## Ta3NbO10 in Cm, #8
DFT (r2SCAN) results
remark: doubtful
electron effective mass: 0.47 m_e